Calculations on a neutral Cu-site vacancy (site 3 of 4) in Cu9Pd2Pt in P4/mmm, #123 (48-atom cell, from the pure elements) with SevenNet-0 (machine-learned potential) yield a ΔEf of 0.93 eV. Calculations on a neutral O vacancy (site 4 of 5) in Sc2AlNbO7 in Cm (33-atom cell, from the pure elements) with r2SCAN+D3(BJ)-ATM yield a ΔEf of 6.34 eV. With r2SCAN, we obtain for a neutral interstitial H atom in GaIn5S8 in I-4, #82 (28-atom cell, from the pure elements) a ΔEf of 0.45 eV. Calculations on a neutral Ru-on-Al antisite in AlRu4Nb2Ti in R-3m, #166 (32-atom cell, from the pure elements) with r2SCAN yield a ΔEf of 2.73 eV. Calculations on a neutral Sn vacancy (site 3 of 4) in CdSn7O8 in Pmm2 (32-atom cell, from the pure elements) with MACE-MPA-0 (machine-learned potential) (remark: doubtful: it includes the strain energy of another functional's geometry) yield a ΔEf of 1.89 eV. Calculations on a neutral Mn-site vacancy in SnMnAgSe4 in Imma, #74 (28-atom cell, from the pure elements) with HSE06 (remark: doubtful: it includes the strain energy of another functional's geometry) yield a ΔEf of 3.22 eV. Calculations on a neutral Ni-site vacancy (6-fold site) in Ga2Ni3La2 in P21/m, #11 (28-atom cell, from the pure elements) with optPBE-vdW (remark: doubtful: it includes the strain energy of another functional's geometry) yield a ΔEf of 1.11 eV. Calculations on a neutral As-on-P antisite (next to 4 Al) in Al3In2P2As3 in Imm2, #44 (30-atom cell, from the pure elements) with MS-PBEl (remark: doubtful: it includes the strain energy of another functional's geometry) yield a ΔEf of 0.24 eV. Calculations on a neutral Te vacancy (site 1 of 4) in AsTe2 in P21 (36-atom cell, As-rich) with r2SCAN+D3(BJ) yield a ΔEf of 1.17 eV. With PBEsol, we obtain for a neutral Ti-site vacancy (site 1 of 2) in Ir2TaTi5 in P-4m2, #115 (32-atom cell, from the pure elements) a ΔEf of 2.90 eV. With PBEsol, we obtain for a neutral Sr vacancy in SrAg2GaSn in I4mm (25-atom cell, from the pure elements) a ΔEf of 3.44 eV. Calculations on a neutral Ti-on-Nb antisite in TiNb2Ba3O9 in P-3m1, #164 (30-atom cell, from the pure elements) with PBEsol yield a ΔEf of -1.35 eV.